Simulation summary

r2SCAN meta-GGA run on Ca2MgAl in P4/mmm finished: mean Bader effective charge Q_B of Ca = 1.24 e, mean Bader effective charge Q_B of Mg = -0.59 e, mean Bader effective charge Q_B of Al = -1.89 e
r2SCAN meta-GGA run on RhNi2W in I-4m2, No. 119 finished: mean Bader effective charge Q_B of W = 0.94 e, mean Bader effective charge Q_B of Ni = -0.17 e, mean Bader effective charge Q_B of Rh = -0.60 e